First-principles data

1. amorphous InGaZnO4 of low density (4.75 g/cm³), O atom (bonded to 2 In and 1 Zn at 1.94 to 2.10 Å), defect-free, quenched sample 7: r2SCAN meta-GGA (remark: such values missed their lab check; a learned potential made the glass) quadrupole coupling C_Q of ¹⁷O 4.22 MHz, field-gradient asymmetry η 0.74